Computed values

Formula	Symmetry	Theory	Remark	Highest Γ-point phonon frequency [1/cm]
CaFe3ZnAl	P2/m	r2SCAN	without LO-TO splitting	337